DFT results

Calculations on vacancy-assisted Ag migration in HfN [Fm-3m] (substitutional on the Hf site, paired with V_Hf) with PBEsol on r2SCAN geometries (remark: the same calculation in r2SCAN missed its lab check) yield an activation energy of diffusion at a fixed vacancy concentration of 3.65 eV.
With r2SCAN meta-GGA, we obtain for vacancy-assisted Cu migration in WC [P-6m2] (substitutional on the C site, paired with V_C) (remark: this method missed its lab check) an activation energy of diffusion at a fixed vacancy concentration of 2.54 eV.
Calculations on vacancy-assisted Pt migration in ZrN [Fm-3m] (substitutional on the N site, paired with V_N) with r2SCAN meta-GGA (remark: this method missed its lab check) yield an activation energy of diffusion at a fixed vacancy concentration of 3.39 eV.
Calculations on vacancy-assisted Si migration in Ti2AlN [P63/mmc] (substitutional on the Al site, paired with V_Al) with PBEsol on r2SCAN geometries (remark: the same calculation in r2SCAN missed its lab check) yield an activation energy of diffusion at a fixed vacancy concentration of 0.66 eV.
Calculations on vacancy-assisted Ga migration in NiAl [Pm-3m] (substitutional on the Ni site, paired with V_Ni) with r2SCAN meta-GGA (remark: this method missed its lab check; an upper bound) yield an activation energy of diffusion at a fixed vacancy concentration of 2.80 eV.
Calculations on vacancy-assisted Ti migration in MoN [Pnma] (on the Mo site, paired with a V_Mo, axes b < c < a) with PBEsol on r2SCAN geometries (remark: the same calculation in r2SCAN missed its lab check; the perfect host can distort, which makes this less sure) yield an activation energy of diffusion at a fixed vacancy concentration of 3.02 eV.
With optB86b-vdW on r2SCAN geometries, we obtain for vacancy-assisted Co migration in RuTi [Pm-3m] (substitutional on the Ti site, paired with V_Ti) (remark: the same calculation in r2SCAN missed its lab check; an upper bound) an activation energy of diffusion at a fixed vacancy concentration of 2.87 eV.
Calculations on vacancy-assisted Si migration in TaC [Fm-3m] (substitutional on the C site, paired with V_C) with optB86b-vdW on r2SCAN geometries (remark: the same calculation in r2SCAN missed its lab check) yield an activation energy of diffusion at a fixed vacancy concentration of 3.14 eV.
Calculations on vacancy-assisted Mo migration in ZrB2 [P6/mmm] (substitutional on the Zr site, paired with V_Zr) with PBEsol on r2SCAN geometries (remark: the same calculation in r2SCAN missed its lab check; may not be converged with the cell's size) yield an activation energy of diffusion at a fixed vacancy concentration of 6.08 eV.
Calculations on vacancy-assisted Al migration in WSi2 [I4/mmm] (substitutional on the Si site, paired with V_Si) with r2SCAN meta-GGA (remark: this method missed its lab check; may not be converged with the cell's size) yield an activation energy of diffusion at a fixed vacancy concentration of 0.86 eV.
With RPBE on r2SCAN geometries, we obtain for vacancy-assisted Pd migration in TiN [Fm-3m] (substitutional on the N site, paired with V_N) (remark: the same calculation in r2SCAN missed its lab check) an activation energy of diffusion at a fixed vacancy concentration of 3.13 eV.
Calculations on vacancy-assisted Li migration in TiAl3 [I4/mmm] (substitutional on the Al site, paired with V_Al) with PBEsol on r2SCAN geometries (remark: the same calculation in r2SCAN missed its lab check; an upper bound) yield an activation energy of diffusion at a fixed vacancy concentration of 0.80 eV.
With r2SCAN meta-GGA, we obtain for Ru migration by the vacancy mechanism in MoSi2 [I4/mmm] (on Mo's site, paired with a vacancy of Mo) (remark: this method missed its lab check; may not be converged with the cell's size; an upper bound) an activation energy of diffusion at a fixed vacancy concentration of 6.10 eV.
With PBEsol on r2SCAN geometries, we obtain for vacancy-assisted Co migration in Ta2N [P-31m] (substitutional on the Ta site, paired with V_Ta) (remark: the same calculation in r2SCAN missed its lab check; a lower path may be missing) an activation energy of diffusion at a fixed vacancy concentration of 2.71 eV.
Calculations on vacancy-assisted Ti migration in W2N [I41/amd] (substitutional on the W site, paired with V_W) with RPBE on r2SCAN geometries (remark: the same calculation in r2SCAN missed its lab check; may be off by 1 eV or more, as the host rearranges round the W vacancy; the host's order may not be its lowest) yield an activation energy of diffusion at a fixed vacancy concentration of 5.15 eV.
With PBEsol on r2SCAN geometries, we obtain for vacancy-assisted Mo migration in Ti2AlC [P63/mmc] (substitutional on the Al site, paired with V_Al) (remark: the same calculation in r2SCAN missed its lab check; an upper bound) an activation energy of diffusion at a fixed vacancy concentration of 0.75 eV.
Calculations on vacancy-assisted Ag migration in TaSi2 [P6222] (substitutional on the Si site, paired with V_Si) with r2SCAN meta-GGA (remark: this method missed its lab check) yield an activation energy of diffusion at a fixed vacancy concentration of 0.92 eV.
Calculations on vacancy-assisted W migration in NbC [Fm-3m] (substitutional on the Nb site, paired with V_Nb) with PBEsol on r2SCAN geometries (remark: the same calculation in r2SCAN missed its lab check; the ideal crystal is unstable in this method) yield an activation energy of diffusion at a fixed vacancy concentration of 4.81 eV.
With r2SCAN meta-GGA, we obtain for vacancy-assisted Co migration in TiTaN2 [I41/amd] (ordered-alloy cell, substitutional defect at N as a complex with a N monovacancy) (remark: this method missed its lab check) an activation energy of diffusion at a fixed vacancy concentration of 2.42 eV.
With PBEsol on r2SCAN geometries, we obtain for Cu migration by the vacancy mechanism in NbB2 [P6/mmm] (on Nb's site, paired with a vacancy of Nb) (remark: the same calculation in r2SCAN missed its lab check) an activation energy of diffusion at a fixed vacancy concentration of 5.26 eV.
Calculations on vacancy-assisted Cu migration in Al3Sc [Pm-3m] (substitutional on the Al site, paired with V_Al) with RPBE on r2SCAN geometries (remark: the same calculation in r2SCAN missed its lab check) yield an activation energy of diffusion at a fixed vacancy concentration of 1.07 eV.
With r2SCAN meta-GGA, we obtain for Ag migration by the vacancy mechanism in TiC [Fm-3m] (on C's site, paired with a vacancy of C) (remark: this method missed its lab check) an activation energy of diffusion at a fixed vacancy concentration of 3.00 eV.
With RPBE on r2SCAN geometries, we obtain for vacancy-assisted W migration in Ti3SiC2 [P63/mmc] (substitutional on the Si site, paired with V_Si) (remark: the same calculation in r2SCAN missed its lab check) an activation energy of diffusion at a fixed vacancy concentration of 1.08 eV.
Calculations on vacancy-assisted Mg migration in TiSi2 [Fddd] (substitutional on the Si site, paired with V_Si, lattice parameters a < b < c) with optB86b-vdW on r2SCAN geometries (remark: the same calculation in r2SCAN missed its lab check) yield an activation energy of diffusion at a fixed vacancy concentration of 0.59 eV.
With optB86b-vdW on r2SCAN geometries, we obtain for vacancy-assisted Co migration in MoP [P-6m2] (substitutional on the P site, paired with V_P) (remark: the same calculation in r2SCAN missed its lab check; an upper bound) an activation energy of diffusion at a fixed vacancy concentration of 1.82 eV.
Calculations on vacancy-assisted Ni migration in TaN [P-6m2] (substitutional on the N site, paired with V_N) with r2SCAN meta-GGA (remark: this method missed its lab check; may not be converged with the cell's size) yield an activation energy of diffusion at a fixed vacancy concentration of 2.19 eV.
Calculations on Mo migration by the vacancy mechanism in CuAl2 [I4/mcm] (on Al's site, paired with a vacancy of Al) with r2SCAN meta-GGA (remark: this method missed its lab check) yield an activation energy of diffusion at a fixed vacancy concentration of 0.96 eV.
Calculations on Ni migration by the vacancy mechanism in Nb2N [P-31m] (on Nb's site, paired with a vacancy of Nb) with RPBE on r2SCAN geometries (remark: the same calculation in r2SCAN missed its lab check) yield an activation energy of diffusion at a fixed vacancy concentration of 2.46 eV.
Calculations on vacancy-assisted Zn migration in Ti5Si3 [P63/mcm] (substitutional on the Ti site, paired with V_Ti) with optB86b-vdW on r2SCAN geometries (remark: the same calculation in r2SCAN missed its lab check) yield an activation energy of diffusion at a fixed vacancy concentration of 2.21 eV.
With r2SCAN meta-GGA, we obtain for vacancy-assisted Ru migration in CoSi2 [Fm-3m] (substitutional on the Co site, paired with V_Co) (remark: this method missed its lab check; an upper bound) an activation energy of diffusion at a fixed vacancy concentration of 2.14 eV.
With optB86b-vdW on r2SCAN geometries, we obtain for vacancy-assisted Zn migration in TiAlN2 [I41/amd] (ordered-alloy cell, substitutional defect at N as a complex with a N monovacancy) (remark: the same calculation in r2SCAN missed its lab check) an activation energy of diffusion at a fixed vacancy concentration of 2.48 eV.
Calculations on Ta migration by the vacancy mechanism in RuAl [Pm-3m] (on Al's site, paired with a vacancy of Al) with optB86b-vdW on r2SCAN geometries (remark: the same calculation in r2SCAN missed its lab check; the vacancy wasn't relaxed in its final electronic state) yield an activation energy of diffusion at a fixed vacancy concentration of 3.95 eV.